First-principles data

Calculations on tetragonal Ti7Bi in I4/mmm with DFT (r2SCAN) yield a near-Fermi-level density of states (DOS, window half-width ≈ 0.4 eV) of 1.211 states/eV per atom.
With HSEsol, we obtain for Mg substituting for Pd in B2 PdCu in Pm-3m (25% Mg) a near-Fermi-level density of states (DOS, window half-width ≈ 0.4 eV) of 0.225 states/eV per atom.
With HSE06+D3(BJ), we obtain for CdI2-type HfTe2 a near-Fermi-level density of states (DOS, window half-width ≈ 0.4 eV) of 0.168 states/eV per atom.
Calculations on B substituting for C (site 2 of 2) in Si7C in Cm (1 in 4) with MS-B86bl yield a near-Fermi-level density of states (DOS, window half-width ≈ 0.4 eV) of 0.098 states/eV per atom.
Calculations on a Mo dopant on a Hf site (Mo_Hf) (13-fold site) in hexagonal Hf6CoGa2 in P-62m (8.33% Mo doping) with DFT (r2SCAN) yield a near-Fermi-level density of states (DOS, window half-width ≈ 0.4 eV) of 0.815 states/eV per atom.
With hybrid DFT (HSE06), we obtain for a Li dopant on an Ag site (Li_Ag) in trigonal AgZn7Ga4 in P-3m1 (1-in-4 replacement) a near-Fermi-level density of states (DOS, window half-width ≈ 0.4 eV) of 0.252 states/eV per atom.
With DFT (PBEsol), we obtain for neutral interstitial H (H_i) in orthorhombic YbMgGe in Pnma (24-atom simulation cell) a near-Fermi-level density of states (DOS, window half-width ≈ 0.4 eV) of 4.671 states/eV per atom.
Calculations on orthorhombic PdGe with DFT (LDA) yield a near-Fermi-level density of states (DOS, window half-width ≈ 0.4 eV) of 0.289 states/eV per atom.